Compound & Symmetry & Case & Functional & Remark & Result \\
\hline
4H-SiC & P63mc & S on Si's site, 4H polytype, charge -1, spin 1/2, on the quasi-cubic site of Si, about Cs symmetry, nucleus: S with 3 C at 1.87 to 1.92 Å, part of the defect, 1.91 Å from the atom with the most spin & HSE06 & - & ³³S NQCC 48.1 MHz; quadrupolar asymmetry parameter η$_Q$ 0.02; net unpaired spin inside the atomic Voronoi polyhedron 0.139 electrons; site-projected net spin of s character (PAW sphere) 0.123 electrons; integrated p spin density inside the atomic PAW sphere -0.006 electrons; d-projected spin magnetization within the atom's PAW sphere 0.022 electrons \\
monoclinic HfO$_2$ & - & (S$_{\mathrm{O}}$–W$_{\mathrm{Hf}}$) defect complex, charge +1, spin 1/2, on the O site with 4 Hf at a mean 2.20 Å, about C1 symmetry, nucleus: S with 1 W at 2.27 Å and 3 Hf at 2.44 to 2.50 Å, part of the defect, 2.27 Å from the atom with the most spin & DD-PBE0 on HSE06 geometries & - & ³³S NQCC -9.47 MHz; net unpaired spin inside the atomic Voronoi polyhedron 0.034 electrons \\
alpha-quartz GeO$_2$ & P3$_1$21, No. 152 & S$_{\mathrm{O}}$ center, charge +1, spin 1/2, about C1 symmetry, nucleus: S with 2 Ge at 2.26 to 2.28 Å, part of the defect and with the most spin & DD-PBE0 on HSE06 geometries & a lower, rearranged state exists & ³³S NQCC -29.8 MHz; net unpaired spin inside the atomic Voronoi polyhedron 0.860 electrons \\
quartz (SiO$_2$) & P3$_2$21, No. 154 & (S$_{\mathrm{O}}$–O$_{\mathrm{i}}$) defect complex, charge -1, spin 1/2, about C1 symmetry, nucleus: S with 1 Si at 2.09 Å and 1 O at 2.40 Å, part of the defect and with the most spin & DD-PBE0 on HSE06 geometries & this charge is never the stable one & ³³S NQCC -39.0 MHz; net unpaired spin inside the atomic Voronoi polyhedron 0.767 electrons \\
Ge & - & (S$_{\mathrm{Ge}}$–O$_{\mathrm{i}}$) defect complex, at the measured lattice, charge +1, spin 1/2, about C1 symmetry, nucleus: S with 3 Ge at 2.34 to 2.47 Å, part of the defect, 2.88 Å from the atom with the most spin & r2SCAN on HSE06 geometries & - & ³³S NQCC 14.5 MHz; net unpaired spin inside the atomic Voronoi polyhedron 0.082 electrons \\
diamond cubic Si & Fd-3m & As on Si's site next to S on Si's site, charge 0, spin 1/2, about Cs symmetry, nucleus: S with 3 Si at 2.28 to 2.31 Å, part of the defect, 2.3 Å from the atom with the most spin & HSE06 & the cell is far too small for this state & ³³S NQCC 30.8 MHz; quadrupolar asymmetry parameter η$_Q$ 0.01; net unpaired spin inside the atomic Voronoi polyhedron 0.027 electrons; site-projected net spin of s character (PAW sphere) 0.029 electrons; integrated p spin density inside the atomic PAW sphere -0.010 electrons; d-projected spin magnetization within the atom's PAW sphere 0.003 electrons \\